Simulation summary

With vdW-DF-cx, we obtain for the neutral molybdenum vacancy in MoNbS2Se2 (P-6m2) (24 atoms per supercell, pure elements as reference) (remark: doubtful: it includes the strain energy of another functional's geometry) an E_f of 5.13 eV.